DFT results

| Formula | Symmetry | Case | Functional | Remark | Result |
|---|---|---|---|---|---|
| AlGa2N3 | Cm | - | r2SCAN meta-GGA | doubtful: it includes the strain energy of another functional's geometry | ΔE relative to the Cc configuration 3.554 meV per atom |
| iron selenide (FeSe) | - | ultrathin sheet, -1.6% in-plane biaxial strain | DFT (PBE) | doubtful | average nearest-neighbour interatomic distance 2.298 Å; thickness excluding van der Waals radii 2.828 Å; min. Se–1NN distance 2.298 Å; longest Se–neighbour distance in the first coordination sphere 2.298 Å |